DFT results

When Ba2H3NO6 [P-62m] is calculated with PBEsol, the heat of formation is -1.66 eV atom⁻¹.
We ran PBE+D3(BJ) on GaBNP [P-6m2] (remark: without LO-TO splitting) and found that its ω_max(Γ) is 965 1/cm.
When Ta2CS [Amm2] (+2.4% biaxial strain parallel to (001), zero out-of-plane strain) is calculated with PBEsol, the mean distance to the closest neighbouring atom is 2.196 Å, the shortest C–neighbor distance in the first coordination shell is 2.015 Å and the d_max from C to its first coordination shell is 2.326 Å.
We ran PBEsol on D03 Fe3Ga and found that its wavenumber of the lowest-lying optical phonon at the Brillouin zone centre (negative if imaginary) is 212.3 1/cm.